First-principles data

[r²SCAN] TiIrAl₂ (100) [I4̄m2], 11.7 Å film: workfunction = 4.38 eV
[r2SCAN+SOC] Ag₄Zn₂Ga₅ (001) [C2/m], 12.6 Å film: workfunction = 4.40 eV
[HSE] Hf₂Pt₃Pd, (110) slab, about 7 Å thick, with Au for the outermost Pd: workfunction = 4.39 eV
[DFT-LDA] ZrAu₂ (110) [I4/mmm], 10.0 Å film: workfunction = 4.49 eV
[r²SCAN] BaLaAu2Sn2 [P-3m1], (11-20) surface, 9.6 Å film: workfunction = 3.58 eV
[r2SCAN+D3(BJ)-ATM+SOC] YAuSi (112̄0) [P6₃mc], 10.6 Å film: workfunction = 4.10 eV
[r²SCAN] YbNi2P2 [I4/mmm], (100) surface, 11.5 Å film: workfunction = 4.01 eV
[BEEF-vdW] SrLaGe₄ (100) [I4̄m2], 11.2 Å film: workfunction = 3.53 eV
[DFT-LDA] Y₂PtSi (010) [Amm2], 9.9 Å film: workfunction = 3.78 eV
[r2SCAN+D3(BJ)+SOC] ZrTa₈Nb₂ (001) [C2/m], 21.4 Å film: workfunction = 3.79 eV
[BEEF-vdW] Mg₂Zn₃Al₂, (010) slab, about 10 Å thick (on the ordered crystal's own axes): workfunction = 4.32 eV
[GGA-PBEsol] Cu5Zn6 [Immm], (001) surface, 11.3 Å film: workfunction = 4.55 eV
[DFT-LDA] CaRhBi₂ (100) [P4/nmm], 9.0 Å film: workfunction = 4.01 eV
[N12-SX] SrCu3 [R-3m], (11-20) surface, 8.3 Å film: workfunction = 3.09 eV
[GGA-PBEsol] Pd₂AuZn, (110) slab, about 9 Å thick, with Mg for the outermost Au (remark: doubtful): workfunction = 4.23 eV
[DFT-LDA] Zr₄N (110) [Cmce], 5.6 Å film: workfunction = 3.01 eV